Calculated properties

We ran scalar-relativistic r2SCAN on a free pair of neutral magnesium and zinc atoms (energetically most favorable electronic state identified) and found that its excitation energy from the lowest to the next electron configuration found at 1.1 Å is 0.01 eV, its excitation energy from the lowest to the next electron configuration found at 1.2 Å is 0.24 eV, its excitation energy from the lowest to the next electron configuration found at 1.3 Å is 0.45 eV, its excitation energy from the lowest to the next electron configuration found at 1.4 Å is 0.64 eV, its excitation energy from the lowest to the next electron configuration found at 1.5 Å is 0.52 eV and its excitation energy from the lowest to the next electron configuration found at 1.6 Å is 0.34 eV.
We ran rev-vdW-DF2//r2SCAN+rVV10 on the reaction Ir* + Hacac(g) → Ir(acac)(g) + 0.5 H2(g) at the added Ir atom (originally bonded to 3 Ir) on Ir(111) + adatom (1.59 nm² surface cell) (remark: not checked against measurements; its electronic state is in doubt) and found that its energy change of the overall reaction per etched atom is 3.55 eV.
We ran RPBE on CaPt$_5$ (P6/mmm) (remark: not checked against measurements) and found that its squared Drude plasma frequency (ħω_p)² along a is 19.9 eV² and its ħ²ω_p² (Drude, E ∥ c) is 29.7 eV².
When gadolinium-doped HfO$_2$ in the polar Pca2_1 phase, Gd on 6.25% of cation sites with compensating V_O on 1.56% of O sites ((111) film with ε$_{xx}$ = ε$_{yy}$ = +3% in the film plane, one quasirandom Hf$_{30}$Gd$_2$O$_{63}$ supercell, monodomain, index 1 for the long axis, index 3 for the polarization direction relative to fluorite) is calculated with DFT (LDA) (remark: not checked against measurements; functionals disagree widely), the 33 component of the piezoelectric stress tensor e is -1.80 C m⁻².
We ran r2SCAN+rVV10//rev-vdW-DF2 on the reaction Al(N(CH3)2)2F* → Al(N(CH3)2)2* + F* on Al-terminated RuAl(100) (remark: this method puts whole depositions too far uphill) and found that its reaction energy with each species adsorbed separately is 1.19 eV.
We ran ωB97X-D3(BJ) on gaseous SiHFClBr⁻ (doublet, anion of: bromochlorofluorosilane) and found that its Si–H interatomic distance is 1.492 Å, its Si–F interatomic distance is 1.631 Å, its Si–Cl interatomic distance is 2.243 Å, its Si–Br interatomic distance is 2.489 Å, its angle Br-Si-Cl is 162 degrees and its angle Br-Si-F is 95 degrees.
We ran scalar-relativistic ωB97M-V on a free pair of neutral nitrogen and krypton atoms (lowest potential curve found, separated-atom asymptote set to zero) (remark: not checked against measurements) and found that its pair interaction energy at an interatomic distance of 2.6 Å is 0.269 eV, its pair interaction energy at an interatomic distance of 2.8 Å is 0.117 eV, its pair interaction energy at an interatomic distance of 3 Å is 0.043 eV and its pair interaction energy at an interatomic distance of 3.25 Å is 0.005 eV.
When wurtzite GaN with Ca on 4.17% of the cation sites and Si on 4.17% of the cation sites (stress-free, one quasi-random Ga44Ca2Si2N48 cell) is calculated with DFT (PBEsol) (remark: not checked against measurements), the cell length a is 3.194 Å and the lattice parameter c is 5.198 Å.
When the ligand transfer F* + GaCl3 → Cl* + GaFCl2, which hands Cl to a top Zn atom (originally bonded to 4 F and 1 O) on F-terminated wurtzite ZnO(10-10) with 11.9 F/nm² (1.34 nm² surface cell) is calculated with HSE06-D3(BJ)//r2SCAN+rVV10 (remark: r2SCAN+rVV10 missed its lab check on barriers; a higher saddle may lie on the way; a lower path may exist; a surface atom is also pulled from its site; the barrier may be largely the molecule's release from another site; the surface is metastable, as it has a lower form), the activation barrier relative to the adsorbed state is 0.65 eV, the E$_{TS}$ − E$_{separated}$ reactants is -0.49 eV and the reverse barrier from the adsorbed products is 0.78 eV.
When monoclinic (P21/c) Hf0.5Zr0.5O2 with Si on 6.25% of the cation sites and uncompensated vacancies on 3.12% of the O sites (stress-free, one quasi-random Hf15Zr15Si2O62 cell) is calculated with DFT (r2SCAN) (remark: not checked against measurements), the average clamped static dielectric constant is 19.5, the average high-frequency dielectric constant ε$_∞$ is 4.96, the lowest principal clamped static permittivity ε^S is 16.5, the intermediate principal clamped static permittivity ε^S is 20.1 and the largest principal low-frequency dielectric constant, clamped (fixed strain) is 22.0.
We ran ωB97M-V//r2SCAN+rVV10 on the reaction N-H* + Ru(tmm)(CO)3 → N-Ru(CO)3(tmm·H)* (Ru(tmm)(CO)3 = tricarbonyl(trimethylenemethane)ruthenium) at a full inhibitor layer of trichloro(propyl)silane (bound by Si(nPr)Cl3 + H* → SiC3H7Cl2* + HCl; 2.6 per nm²), less one molecule per cell, on amorphous Si$_3$N$_4$ with surface densities of 4.3 NH$_2$ and 4.3 NH per nm² (1.16 nm² supercell) (remark: not checked against measurements; its edge-sharing tetrahedra may be unusually reactive; one patch of a glass that a learned potential made; the slab has a lower form) and found that its ΔE, separated reactants → adsorbed products is 0.52 eV.
We ran PBE0-D3(BJ)/SMD//B3LYP-D4 with no outer waters on the binding of CH$_2$N$_5$⁻ to [Zn(CH$_2$N$_5$)(H$_2$O)$_5$]⁺ in water to form [Zn(CH$_2$N$_5$)$_2$(H$_2$O)$_4$] and H$_2$O (ligand, in any protonation state: 5-aminotetrazolate) (remark: the same calculation in ωB97M-V/SMD missed its lab check; the method's mean absolute error on like measurements is 8.8 log units) and found that its log₁₀ K$_{bind}$ (25 °C) is 5.4.
We ran scalar-relativistic LDA on a free pair of neutral vanadium and iron atoms (lowest potential curve found, separated-atom asymptote set to zero) (remark: not checked against measurements) and found that its pair interaction energy at an interatomic distance of 1.1 Å is 21.92 eV, its pair interaction energy at an interatomic distance of 1.2 Å is 8.445 eV, its pair interaction energy at an interatomic distance of 1.3 Å is 0.986 eV, its pair interaction energy at an interatomic distance of 1.4 Å is -2.832 eV, its pair interaction energy at an interatomic distance of 1.5 Å is -4.543 eV and its pair interaction energy at an interatomic distance of 1.6 Å is -5.095 eV.
When the removal of one surface atom as AlF3(g) on rearranged form of amorphous Al2O3 with OH, after adsorbing 7.2 HF per nm² (1.11 nm² cell) is calculated with rev-vdW-DF2//r2SCAN+rVV10 (remark: not checked against measurements; a rebuilt layer, which a real surface needn't reach; an upper bound; one patch of a glass that a learned potential made), the lowest removal energy found among the sites, with any ligands supplied by the surface is 2.88 eV.
We ran PBEsol on r2SCAN+rVV10 geometries on a free-standing ZrO$_2$ slab (parent phase: polar orthorhombic Pca21, orientation: (001), cation layers: 6) (P along [001], double-sided H$_2$O adsorption (1 per face) with 1 H⁺ removed at P+ and re-adsorbed at P−, all per 27 Å² cell) (remark: not checked against measurements; sensitive to the arrangement of H) and found that its vacuum level on the side the polarization points toward minus that on the opposite side is 0.99 eV.
We ran PBE0-D3(BJ)//ωB97X-D3(BJ) on the gas-phase dissociative ionization e⁻ + SnMe3(CH2SiMe3) → SnMe2(CH2SiMe3) + CH3⁺ + 2 e⁻ (remark: not checked against measurements) and found that its thermochemical threshold E$_{th}$(0 K) is 12.87 eV.